Computed values

crystal	functional	remark	migration barrier of the pair of substitutional Re and a vacancy on Ru sites (along [1-100]) [eV]	migration barrier of the pair of substitutional Re and a vacancy on Ru sites (along [11-2-3]) [eV]
Re diffusion along the symmetric tilt grain boundary of hcp Ru with boundary plane (11-22) and tilt axis [1-100]	PBEsol	the same calculation in r2SCAN missed its lab check	2.22	1.29